Simulation summary

When an In atom (bonded to 6 O; to 5 O without the defect; 2.72 Å from the defect) at interstitial H (charge -1; as a hydroxyl; nearest metals Zn at 2.4 Å, In at 2.6 Å, In at 2.7 Å, In at 3.0 Å and In at 3.3 Å) in amorphous indium gallium zinc oxide with an atomic ratio of In:Ga:Zn = 4:1:1 is calculated with HSE06 on r2SCAN geometries (remark: such values missed their lab check, which had only other elements; a learned potential made the glass; metals trap two of the electrons, and in HSE06 such forms are almost never as stable as charge +1; includes a lasting rearrangement of the glass), the ¹¹⁵In NQCC (C_Q) is -122 MHz.
We ran HSE06 on r2SCAN geometries on an In atom (bonded to 6 O at 2.11 to 2.31 Å) (the higher in coupling of 2 such) in amorphous ternary oxide containing indium and zinc in a mole ratio of 1 to 1 (defect-free, melt-quenched sample 5) (remark: such values missed their lab check, which had only other elements; a learned potential made the glass) and found that its ¹¹⁵In NQCC (C_Q) is 206 MHz.
We ran r²SCAN on an In atom (bonded to 5 O and 1 H; to 5 O without the defect; 2.36 Å from the defect) at interstitial H (charge -1; as H on metal; nearest metals Zn at 1.7 Å, In at 2.2 Å, In at 2.4 Å, Zn at 3.1 Å and In at 3.1 Å) in amorphous In-Zn oxide (In:Zn = 5:1) (remark: such values missed their lab check, which had only other elements; a learned potential made the glass; usually not the lowest form at this charge; includes a lasting rearrangement of the glass; the sign means little, as η is near 1) and found that its ¹¹⁵In NQCC (C_Q) is 226 MHz and its quadrupole asymmetry parameter η is 0.91.
When an In atom (bonded to 6 O; 3.03 Å from the defect) at an O vacancy with one H 2.7 Å away (charge -1; as H on metal; the missing O was bonded to 1 In, 1 Ga and 1 Zn; the metals nearest to the vacant site are Ga at 1.6 Å, Zn at 1.7 Å, In at 2.3 Å, Zn at 3.2 Å and Zn at 3.7 Å) in amorphous indium gallium zinc oxide with an atomic ratio of In:Ga:Zn = 5:1:6 is calculated with HSE06 on r2SCAN geometries (remark: such values missed their lab check, which had only other elements; a learned potential made the glass; it may ionize in a larger cell; metals trap two of the electrons, and in HSE06 such forms are almost never as stable as charge +1; the sign means little, as η is near 1), the ¹¹⁵In NQCC (C_Q) is -153 MHz.
When an In atom (bonded to 5 O at 2.10 to 2.21 Å) in amorphous ternary oxide containing indium and gallium in a mole ratio of 1 to 2 (defect-free, melt-quenched sample 8) is calculated with r²SCAN (remark: such values missed their lab check, which had only other elements; a learned potential made the glass), the ¹¹⁵In NQCC (C_Q) is -191 MHz and the quadrupole asymmetry parameter η is 0.82.
When an In atom (bonded to 6 O at 2.11 to 2.31 Å) in amorphous ternary oxide containing indium and gallium in a mole ratio of 2 to 1 (defect-free, melt-quenched sample 5) is calculated with HSE06 on r2SCAN geometries (remark: such values missed their lab check, which had only other elements; a learned potential made the glass), the ¹¹⁵In NQCC (C_Q) is 174 MHz.
When an In atom (bonded to 5 O; 3.90 Å from the defect) at an O vacancy holding two H (charge +2; as one H on metal and a hydroxyl; the missing O was bonded to 2 In and 1 Zn; nearest metals Zn at 1.9 Å, In at 2.0 Å, In at 2.0 Å, In at 3.2 Å and Zn at 3.9 Å) in amorphous ternary oxide containing indium and zinc in a mole ratio of 1 to 2 is calculated with r²SCAN (remark: such values missed their lab check, which had only other elements; a learned potential made the glass), the ¹¹⁵In NQCC (C_Q) is 143 MHz and the quadrupole asymmetry parameter η is 0.87.
We ran LAK on r2SCAN geometries on an In atom (with a share of the trapped electrons; neighbours O at 2.14, 2.16, 2.17 and 2.22 Å; nearest metal In at 2.93 Å; 1.98 Å from the defect) at an O vacancy (charge 0; the missing O was bonded to 2 In and 1 Zn; nearest metals In at 2.0 Å, In at 2.1 Å, Zn at 2.6 Å, Zn at 2.8 Å and Zn at 3.4 Å) in amorphous ternary oxide containing indium and zinc in a mole ratio of 1 to 3 (remark: such values missed their lab check, which had only other elements; a learned potential made the glass; it may ionize in a larger cell) and found that its ¹¹⁵In NQCC (C_Q) is 161 MHz and its quadrupole asymmetry parameter η is 0.60.
When an In atom (bonded to 5 O at 2.07 to 2.20 Å) in amorphous indium gallium zinc oxide with an atomic ratio of In:Ga:Zn = 1:4:1 (defect-free, melt-quenched sample 6) is calculated with HSE06 on r2SCAN geometries (remark: such values missed their lab check, which had only other elements; a learned potential made the glass), the ¹¹⁵In NQCC (C_Q) is 189 MHz.
We ran HSE06 on r2SCAN geometries on an In atom (bonded to 6 O; 3.74 Å from the defect) at interstitial H (charge +1; as a hydroxyl; nearest metals Ga at 2.2 Å, In at 2.6 Å, In at 3.0 Å, Ga at 3.1 Å and In at 3.2 Å) in amorphous ternary oxide containing indium and gallium in a mole ratio of 3 to 1 (remark: such values missed their lab check, which had only other elements; a learned potential made the glass) and found that its ¹¹⁵In NQCC (C_Q) is 222 MHz.
When an In atom (bonded to 5 O; 2.76 Å from the defect) at interstitial H (charge -1; as a hydroxyl; nearest metals Zn at 2.6 Å, Zn at 2.6 Å, In at 2.6 Å, In at 2.8 Å and In at 2.8 Å) in amorphous indium gallium zinc oxide with an atomic ratio of In:Ga:Zn = 2:1:3 is calculated with r²SCAN (remark: such values missed their lab check, which had only other elements; a learned potential made the glass; it may ionize in a larger cell; metals trap two of the electrons, and in HSE06 such forms are almost never as stable as charge +1; includes a lasting rearrangement of the glass), the ¹¹⁵In NQCC (C_Q) is -175 MHz and the quadrupole asymmetry parameter η is 0.40.
We ran r²SCAN on an In atom (bonded to 6 O; 3.88 Å from the defect) at interstitial H (charge -1; as H on metal; nearest metals Zn at 1.6 Å, Zn at 1.7 Å, In at 2.9 Å, In at 3.3 Å and Zn at 3.6 Å) in amorphous ternary oxide containing indium and zinc in a mole ratio of 2 to 1 (remark: such values missed their lab check, which had only other elements; a learned potential made the glass; usually not the lowest form at this charge; includes a lasting rearrangement of the glass) and found that its ¹¹⁵In NQCC (C_Q) is 111 MHz and its quadrupole asymmetry parameter η is 0.32.
We ran r²SCAN on an In atom (bonded to 5 O; 2.73 Å from the defect) at an O vacancy holding two H (charge +2; as one H on metal and a hydroxyl; the missing O was bonded to 3 In; nearest metals In at 2.2 Å, In at 2.3 Å, In at 2.4 Å, In at 3.2 Å and In at 3.2 Å) in amorphous In2O3 (remark: such values missed their lab check, which had only other elements; a learned potential made the glass) and found that its ¹¹⁵In NQCC (C_Q) is -142 MHz and its quadrupole asymmetry parameter η is 0.42.
When an In atom (bonded to 5 O at 2.05 to 2.33 Å) in amorphous indium gallium zinc oxide with an atomic ratio of In:Ga:Zn = 1:2:1 (defect-free, melt-quenched sample 6) is calculated with r²SCAN (remark: such values missed their lab check, which had only other elements; a learned potential made the glass), the ¹¹⁵In NQCC (C_Q) is -162 MHz and the quadrupole asymmetry parameter η is 0.80.
When an In atom (bonded to 5 O at 2.05 to 2.56 Å) in amorphous ternary oxide containing indium and gallium in a mole ratio of 1 to 1 (defect-free, melt-quenched sample 5) is calculated with HSE06 on r2SCAN geometries (remark: such values missed their lab check, which had only other elements; a learned potential made the glass), the ¹¹⁵In NQCC (C_Q) is -210 MHz.
When an In atom (bonded to 6 O and 1 H; to 6 O without the defect; 2.35 Å from the defect) at interstitial H (charge -1; as H on metal; nearest metals Ga at 1.7 Å, In at 1.9 Å, In at 2.3 Å, Zn at 3.2 Å and Ga at 3.5 Å) in amorphous In-Ga-Zn oxide (In:Ga:Zn = 3:1:2) is calculated with r²SCAN (remark: such values missed their lab check, which had only other elements; a learned potential made the glass; usually not the lowest form at this charge), the ¹¹⁵In NQCC (C_Q) is -173 MHz and the quadrupole asymmetry parameter η is 0.87.
When an In atom (bonded to 5 O; 3.39 Å from the defect) at interstitial H (charge -1; as H on metal; nearest metals Ga at 1.8 Å, In at 1.9 Å, Zn at 3.0 Å, In at 3.4 Å and In at 3.4 Å) in amorphous indium gallium zinc oxide with an atomic ratio of In:Ga:Zn = 3:1:1 is calculated with r²SCAN (remark: such values missed their lab check, which had only other elements; a learned potential made the glass; usually not the lowest form at this charge), the ¹¹⁵In NQCC (C_Q) is 224 MHz and the quadrupole asymmetry parameter η is 0.82.
When an In atom (bonded to 5 O; to 6 O without the defect; 2.81 Å from the defect) at an O vacancy holding one H (charge -1; as H on metal; the missing O was bonded to 1 In, 2 Ga and 1 Zn; nearest metals Ga at 1.6 Å, Ga at 1.8 Å, Zn at 2.5 Å, In at 2.8 Å and Ga at 3.3 Å) in amorphous In-Ga-Zn oxide (In:Ga:Zn = 2:3:1) is calculated with r²SCAN (remark: such values missed their lab check, which had only other elements; a learned potential made the glass; metals trap two of the electrons, and in HSE06 such forms are almost never as stable as charge +1), the ¹¹⁵In NQCC (C_Q) is 231 MHz and the quadrupole asymmetry parameter η is 0.41.
We ran r²SCAN on an In atom (bonded to 6 O; to 5 O without the defect; 3.33 Å from the defect) at an O vacancy with one H 3.1 Å away (charge -1; as H on metal; the missing O was bonded to 1 Ga and 2 Zn; the metals nearest to the vacant site are Zn at 1.6 Å, Ga at 1.6 Å, Zn at 2.2 Å, Zn at 2.6 Å and In at 3.3 Å) in amorphous indium gallium zinc oxide with an atomic ratio of In:Ga:Zn = 2:1:1 (remark: such values missed their lab check, which had only other elements; a learned potential made the glass; the structure isn't a minimum in HSE06; it may ionize in a larger cell; metals trap two of the electrons, and in HSE06 such forms are almost never as stable as charge +1; the sign means little, as η is near 1) and found that its ¹¹⁵In NQCC (C_Q) is -171 MHz and its quadrupole asymmetry parameter η is 0.94.
When an In atom (with a share of the trapped electrons; neighbours O at 2.09, 2.18, 2.23 and 2.42 Å; nearest metal Ga at 2.58 Å; 3.24 Å from the defect) at an O vacancy holding one H (charge -1; as H on metal; the missing O was bonded to 3 Ga; nearest metals Ga at 1.7 Å, Ga at 1.8 Å, Ga at 2.2 Å, In at 3.2 Å and Ga at 3.4 Å) in amorphous In-Ga oxide (In:Ga = 1:5) is calculated with r²SCAN (remark: such values missed their lab check, which had only other elements; a learned potential made the glass; metals trap two of the electrons, and in HSE06 such forms are almost never as stable as charge +1), the ¹¹⁵In NQCC (C_Q) is -321 MHz and the quadrupole asymmetry parameter η is 0.71.
When an In atom (bonded to 5 O; to 6 O without the defect; 2.44 Å from the defect) at an O vacancy holding one H (charge -1; as H on metal; the missing O was bonded to 1 In, 1 Ga and 1 Zn; nearest metals Ga at 1.7 Å, Zn at 1.7 Å, In at 2.4 Å, Ga at 2.6 Å and In at 2.9 Å) in amorphous InGaZnO4 is calculated with r²SCAN (remark: such values missed their lab check, which had only other elements; a learned potential made the glass; it may ionize in a larger cell; metals trap two of the electrons, and in HSE06 such forms are almost never as stable as charge +1), the ¹¹⁵In NQCC (C_Q) is 268 MHz and the quadrupole asymmetry parameter η is 0.27.
We ran HSE06 on r2SCAN geometries on an In atom (bonded to 6 O; 3.90 Å from the defect) at an O vacancy holding two H (charge 0; as two H on metals; the missing O was bonded to 2 In and 2 Zn; nearest metals In at 2.1 Å, Zn at 2.3 Å, In at 2.4 Å, Zn at 2.6 Å and Zn at 3.7 Å) in amorphous indium gallium zinc oxide with an atomic ratio of In:Ga:Zn = 5:1:3 (remark: such values missed their lab check, which had only other elements; a learned potential made the glass) and found that its ¹¹⁵In NQCC (C_Q) is 225 MHz.
We ran r²SCAN on an In atom (bonded to 5 O at 2.08 to 2.25 Å) in amorphous indium gallium zinc oxide with an atomic ratio of In:Ga:Zn = 10:1:1 (defect-free, melt-quenched sample 5) (remark: such values missed their lab check, which had only other elements; a learned potential made the glass) and found that its ¹¹⁵In NQCC (C_Q) is 302 MHz and its quadrupole asymmetry parameter η is 0.27.
We ran r²SCAN on an In atom (bonded to 5 O; 3.65 Å from the defect) at an O vacancy (charge +2; the missing O was bonded to 2 In, 1 Ga and 1 Zn; nearest metals Ga at 1.6 Å, Zn at 2.1 Å, In at 2.6 Å, In at 2.8 Å and Zn at 3.4 Å) in amorphous indium gallium zinc oxide with an atomic ratio of In:Ga:Zn = 2:1:2 (remark: such values missed their lab check, which had only other elements; a learned potential made the glass) and found that its ¹¹⁵In NQCC (C_Q) is -269 MHz and its quadrupole asymmetry parameter η is 0.68.